DFT results

the reaction Si3H8* → SiH3SiH2* + SiH3* on Co/Si-terminated CoSi(100) precovered with 3.4 CH2CHCH2 per nm², 1.17 nm² cell by optB88-vdW//rev-vdW-DF2 (remark: the same calculation in rev-vdW-DF2 missed its lab check on clean surfaces' barriers; the layer rearranges into a higher form than its reference, and a lower one may exist; the barrier may be far too high, as the path may not begin at the reactant's lowest pose; a lower path, on which other bonds change too, may exist) => E_a,rev (from separately adsorbed products) 2.96 eV